Simulation summary

At the PBEsol level, TmP [Fm-3m] (remark: doubtful: the cells may be in different spin or electronic states, so their differences needn't come from the stated change) shows a density of states N(E) averaged over approximately E$_F$ ± 0.2 eV of 4.441 states/eV per atom, an average v$_F$ of 0.807 10⁵ m/s, a degree of spin polarisation around E$_F$ of -89.07 % and a maximum spin magnetic moment on a single atom of 1.536 μ_B.